Within optPBE-vdW, a neutral Pd vacancy (next to 2 Al, 6 Au and 5 Pd) in Pd6Au5Al (Immm) (24-atom cell) is found to have a D(E) averaged from about 0.4 eV below to about 0.4 eV above E_F of 0.405 states/eV per atom. Sn3Si4Ge7 (R3, no. 146) was studied in r²SCAN, where its lattice parameter a equals 10.81 Å and its lattice parameter c equals 10.02 Å. Within r²SCAN, a Ca atom occupying a Rb lattice site in RbBaBr3 (Pmmn, no. 59) (on 1 of 6 sublattice sites) is found to have a total spin magnetic moment of the cell of 1 μB and a max. atomic spin moment m_s of 0.075 μB. CoNi3Cu10 (C2, no. 5) was studied in GGA-PBEsol, where its volume equals 11.0 Å³/atom. Within HSE06, a Fe atom occupying a Ni lattice site in Ru2NiCuAl4 (Cm, no. 8) (on 1 of 4 sublattice sites) is found to have a D(E) averaged from about 0.4 eV below to about 0.4 eV above E_F of 0.275 states/eV per atom. Within GGA-PBEsol, LaRh2CoGa4(11-20) (R-3m, no. 166) (4.2 Å thick film) is found to have a workfunction of 3.92 eV. Within GGA-PBEsol, a (001) thin film of TaMoB (thickness t ≈ 8 Å (ordered-cell indices), Re substitution at the outermost Mo sites) is found to have a mean nearest-neighbor separation of 2.202 Å, a vertical distance between the top and bottom atoms of 6.140 Å and a substituent–host NN distance in the slab of 2.443 Å. V3W6Cr2 (C2/m, no. 12) was studied in r2SCAN+rVV10, where its D(E) averaged from about 0.4 eV below to about 0.4 eV above E_F equals 0.519 states/eV per atom. Within rVV10, Cu2ZnSnO4 (Pmm2, no. 25) is found to have a D(E) averaged from about 0.4 eV below to about 0.4 eV above E_F of 0.308 states/eV per atom and a max. atomic spin moment m_s of 0.504 μB. Within HISS, SrHOBr(010) (C2/m, no. 12) (10.6 Å thick film) is found to have a calculated lowest direct band-gap energy E_dir of 6.080 eV. A Cd atom occupying a Ga lattice site in Mg2PtGaO6 (R3, no. 146) (on 1 of 4 sublattice sites) was studied in r2SCAN+D3(BJ), where its D(E) averaged from about 0.4 eV below to about 0.4 eV above E_F equals 0.457 states/eV per atom. Within GGA-PBEsol, S substituting for O (site 5 of 6) in SrNb2O6 (P21/c) (1 in 24) is found to have a substitution energy of 3.94 eV. Within r²SCAN, a neutral Au-site vacancy (site 3 of 6) in SrAu10Zn2 (P-1, no. 2) (cell size N_atoms = 26) is found to have an average outward displacement of the defect's nearest neighbors of -0.077 Å and a maximum host-atom displacement of 0.328 Å. A vanadium atom occupying a Ti lattice site (site 2 of 3) in Ti10Ge7 (P-31m, no. 162) (on 1 of 20 sublattice sites) was studied in r²SCAN, where its substitution energy equals 0.44 eV. Within r²SCAN, Sc5Sn2Sb (I4/mcm, no. 140) is found to have a lattice parameter a of 7.651 Å and a lattice parameter c of 12.78 Å. A Zn atom occupying a Pt lattice site (next to 6 Y) in Y6Pt13Ga4 (Im-3m, no. 229) (on 1 of 26 sublattice sites) was studied in GGA-PBEsol, where its substitution energy equals 2.28 eV.